1. hexagonal BaHO13P3Pb4 (P63, No. 173): r2SCAN heat of formation -2.2 eV atom⁻¹
2. hexagonal NaAu (sodium auride) (P63/mmc, No. 194): r2SCAN heat of formation -0.3 eV atom⁻¹
3. orthorhombic PdPt3S4 (Cmmm, No. 65): r2SCAN+rVV10 heat of formation -0.5 eV atom⁻¹
4. orthorhombic Au2Se4SiSr (I222, No. 23): r2SCAN+rVV10 heat of formation -0.8 eV atom⁻¹